DFT results

Ir3Ta (Pm-3m, no. 221), (100) surface, L1_2 ordered, 15.6 Å slab (1×1, relaxed), cut at an interlayer gap of 1.95 Å, Ir-Ta and Ir terminations, first-layer Ir atom of the Ir-terminated face by r2SCAN => z − z_bulk (z along the outward surface normal) -0.12 Å, in-plane displacement from the bulk position 0.00 Å, Bader charge -0.42 e, closest Ir-Ta contact 2.625 Å
AuSn (P63/mmc, no. 194), (0001) surface, NiAs-type structure, 16.8 Å slab relaxed in a 1×1 surface cell, cleaved between planes 1.40 Å apart, Sn-terminated on one side and Au-terminated on the other, on the Au-terminated face, for the Au atom 0.85 Å below the topmost atom by r2SCAN (remark: the clean faces are a reconstruction, which may need heat to form) => z − z_bulk (z along the outward surface normal) -1.41 Å, in-plane displacement from the bulk position 2.52 Å, Bader charge -0.72 e, closest Au-Sn contact 2.657 Å
molybdenum monocarbide (P-6m2, no. 187), (0001) surface, WC-type structure, 16.9 Å slab relaxed in a 1×1 surface cell, cleaved between planes 1.41 Å apart, Mo-terminated on one side and C-terminated on the other, on the C-terminated face, for the Mo atom 1.07 Å below the topmost atom by r2SCAN => z − z_bulk (z along the outward surface normal) 0.06 Å, in-plane displacement from the bulk position 0.00 Å, Bader charge 1.42 e, closest Mo-C contact 1.995 Å
vanadium disilicide (P6222, no. 180), (0001) surface, crystal structure C40, slab thickness 19.0 Å, surface cell 1×1 (relaxed), layer spacing at the cut 2.11 Å, V+Si termination on each side, V site 0.08 Å below the top atom by r2SCAN (remark: r2SCAN probably overstates the clean faces' magnetism) => z − z_bulk (z along the outward surface normal) -0.03 Å, in-plane displacement from the bulk position 0.00 Å, Bader charge 0.85 e, closest V-Si contact 2.457 Å, atomic magnetic moment 1.21 μB